Computed values

| Formula | Symmetry | Theory | Result |
|---|---|---|---|
| rhombohedral Li1 O6 Sc1 Ti2 | No. 146 | r²SCAN | bulk elastic modulus 151 GPa |
| monoclinic As4 Ga1 In3 Te4 Zn4 | No. 8 | r2SCAN+rVV10 | formation energy from the elements -0.44 eV atom⁻¹ |
| monoclinic Ga2 In4 O9 | No. 15 | HSE06 | average volume per atom 12.1 Å^3/atom |
| orthorhombic F6 O2 Sb1 V1 | No. 38 | HSE06 | calculated band gap 4.79 eV |
| tetragonal Cu29 Se4 | No. 99 | r2SCAN+rVV10 | average volume per atom 13.0 Å^3/atom |
| orthorhombic Mn1 Si6 V2(131) slab | No. 21 | r²SCAN | surface energy γ 1.82 J/m² |
| Cs4Ta7Se14 | P63/m | r²SCAN | bulk elastic modulus 42 GPa |
| tetragonal Ca2 Cu1 I2 O2 | No. 128 | r2SCAN+U+rVV10 | maximum local magnetic moment 0.59 Bohr magnetons; net magnetization 0.00 T; magnetic energy difference ΔE = E_other − EFM (lowest-energy other order) -172 meV per magnetic atom |